compound, system, method, remark, result
otherwise H-saturated Si(110), "reaction SiH3Cl(g) → SiH3* + Cl* (dissociative adsorption) at two top atoms that surface each other across a trough (bare Si and bare Si), 1.25 nm² cell", transition-state theory on RPBE//r²SCAN+rVV10, r2SCAN+rVV10 missed its lab check on barriers, log10 of the rate in s⁻¹ per unoccupied site for gas-phase reactant at 1 Torr crossing the barrier at 400 °C -3.3; log10 of the rate in s⁻¹ per unoccupied site for gas-phase reactant at 1 Torr crossing the barrier at 600 °C -1.8; log10 of the rate in s⁻¹ per unoccupied site for gas-phase reactant at 1 Torr crossing the barrier at 800 °C -0.9; log10 of the rate in s⁻¹ per unoccupied site for gas-phase reactant at 1 Torr crossing the barrier at 1000 °C -0.2
"silanol-terminated SiO2(101) in the α-cristobalite structure, α_OH = 4.9 OH/nm² (single silanols only)", "reaction O-HfCl3* + H2Se → O-HfCl2(SeH)* + HCl (co-reactant's ligand exchange; following O-H* + HfCl4 → O-HfCl3* + HCl; the grafted Hf is bonded to one O and one OH of the surface), 1.63 nm² cell", transition-state theory on rev-vdW-DF2//r²SCAN+rVV10, r2SCAN+rVV10 missed its lab check on barriers; a lower path may exist; the products lie above the transition state, log10 of the rate in s⁻¹ per unoccupied site for gas-phase reactant at 1 Torr crossing the barrier at 100 °C -4.7; log10 of the rate in s⁻¹ per unoccupied site for gas-phase reactant at 1 Torr crossing the barrier at 200 °C -3.4; log10 of the rate in s⁻¹ per unoccupied site for gas-phase reactant at 1 Torr crossing the barrier at 300 °C -2.6; log10 of the rate in s⁻¹ per unoccupied site for gas-phase reactant at 1 Torr crossing the barrier at 400 °C -1.9; log10 of the rate constant in s⁻¹ from the adsorbed state at 100 °C 1.1; log10 of the rate constant in s⁻¹ from the adsorbed state at 200 °C 3.4